Simulation summary

When Cu$_{2}$AlSeS$_{2}$ (Cc) is calculated with r²SCAN, the occupied S 3p band centre relative to E$_{F}$ is -3.74 eV.
When Na$_{2}$CeTiS$_{4}$ (P2/m) is calculated with r²SCAN, the occupied S 3p band centre relative to E$_{F}$ is -3.46 eV.
When GaBi (P2$_{1}$/m) is calculated with r²SCAN+rVV10, the occupied Bi 6p band centre relative to E$_{F}$ is -2.75 eV.
We ran r²SCAN+rVV10 on La$_{6}$AsTe$_{3}$S$_{2}$ (C2/m) and found that its occupied As 4p band centre relative to E$_{F}$ is -2.76 eV, its per-atom electron population of the occupied Te(5s) states is 1.6, its occupied Te 5s band centre relative to E$_{F}$ is -11.94 eV, its per-atom electron population of the occupied Te(5p) states is 4.4, its occupied Te 5p band centre relative to E$_{F}$ is -3.62 eV and its per-atom electron population of the occupied S(3p) states is 4.5.